First-principles data

Task: estimate the rVV10 result for SnHfS4 [R3m].
Answer: CBM effective mass 1.07 mₑ

Q: What does HSE06 hybrid DFT give for CsRbSe [F-43m]?
A: The CBM effective mass is 0.34 mₑ.

Task: estimate the r2SCAN meta-GGA result for RbLiH2Cl4 [I422].
Answer: CBM effective mass 0.50 mₑ

Task: estimate the HSE06+D3(BJ) result for Na2ThBrCl5 [Cm].
Answer: CBM effective mass 1.49 mₑ

Task: estimate the DFT (PBEsol) result for Be6Te5O [P31m].
Answer: CBM effective mass 0.39 mₑ

Q: What does r²SCAN+D3(BJ) give for HfTiGe2C4 [P3m1] (remark: doubtful)?
A: The CBM effective mass is 0.73 mₑ.

Task: estimate the DFT-LDA result for K3H3Br2ClI3 [P1].
Answer: CBM effective mass 0.35 mₑ

Task: estimate the r2SCAN meta-GGA result for Cs3PS3 [R3m] (remark: doubtful).
Answer: CBM effective mass 0.69 mₑ

Task: estimate the HSEsol result for Ba2PbSiSe6 [C2].
Answer: CBM effective mass 0.27 mₑ

Task: estimate the r²SCAN+D3(BJ) result for In2S2Te [I41md].
Answer: CBM effective mass 0.24 mₑ

Q: What does r2SCAN meta-GGA give for AgSbS [Pnma] (remark: doubtful)?
A: The CBM effective mass is 0.08 mₑ.

Q: What does HSE06+D3(BJ) give for YHBrI [R3m]?
A: The CBM effective mass is 0.89 mₑ.